Computed values

Within rev-vdW-DF2, CuCp adsorbed on Al/Cu-terminated η2-CuAl(001) (axes b < c < a) is found to have a net adsorbate charge (Bader partitioning of the electron density) of -0.54 e, a ΔΦ_ads at an area of 1.23 nm² per adsorbate of -0.25 eV and a highest harmonic wavenumber of the adsorbate of 3155 cm⁻¹.

Al(CH3CH(CH2)CH3)F adsorbed on Al-terminated D023-ZrAl3(110) was studied in rev-vdW-DF2, where its net adsorbate charge (Bader partitioning of the electron density) equals -0.57 e, its ΔΦ_ads at an area of 1.47 nm² per adsorbate equals -0.07 eV and its highest harmonic wavenumber of the adsorbate equals 3005 cm⁻¹.